DFT results

According to PET-OMat-S (machine-learned potential), Ca3FeO4 [Pm-3m] (remark: doubtful: the cell and its end members may not have kept one structure) has an alloy formation enthalpy from the Fm-3m parent compounds CaO and FeO of 49.87 meV/atom.